Task: estimate the HSE06 at r²SCAN's lattice result for C<sub>As</sub> in zinc-blende GaAs (space group F-43m) (T<sub>d</sub> configuration in charge state -1).
Answer: mean distance from C to 4 Ga neighbours (for the defect's C, 64-site cell, one k-point) 2.052 Å